According to r2SCAN+rVV10, I-covered Ir(100) at a coverage of 3.4 I atoms/nm², starting from the clean surface (1.18 nm² cell) (remark: from a provisional projection) has a mean ICOHP for I-Ir pairs where the added I binds to 4 Ir of -1.67 eV and a mean iodine–iridium bond order (ICOBI) for added iodine bound to 4 Ir of 0.27.